Simulation summary

Q: What does HSE give for an Y dopant on a Ta site (7-fold site) in orthorhombic Ta3B4 (Immm) (1 of 15 replaced)?
A: The substitutional energy is 1.84 eV.

Task: estimate the r²SCAN result for a sheet of VPtSe4 (remark: doubtful).
Answer: VBM depth below vacuum 5.43 eV

Q: What does HSE give for Ni substituting for W (6-fold site) in W2As3 (C2/m) (1 in 12)?
A: The density of electronic states g(E) within roughly 0.4 eV on either side of the Fermi level is 0.278 states/eV per atom.

Q: What does HSE give for a neutral vacancy on the Cu sublattice in monoclinic Cu2Li2TeO6 (C2/m) (calculated in a cell of 33 atoms) (remark: doubtful: the step to a band edge, which was taken from another method's bands, may not hold here)?
A: The calculated gap between the highest occupied and lowest unoccupied levels is 0.000 eV.

Task: estimate the GGA-PBEsol result for the (11-20) surface of rhombohedral NiCo5Ru (R3m) (d_slab = 6.3 Å).
Answer: E_surf 2.79 J/m2

Q: What does HSE give for the (001) surface of orthorhombic In6La5Sr (Immm) (d_slab = 8.3 Å)?
A: The density of electronic states g(E) within roughly 0.2 eV on either side of the Fermi level is 1.020 states/eV per atom.

Task: estimate the r²SCAN result for tetragonal AlFe2Si (P4/mmm).
Answer: E_f -0.25 eV per atom

Task: estimate the PBEsol+DMFT result for the (010) surface of Sc2MnNiO6 (P21/c) (8.0 Å film) (remark: not the ground state).
Answer: max. long-lived d moment (PM state) 2.924 Bohr magnetons and largest instantaneous d-electron local moment 3.120 Bohr magnetons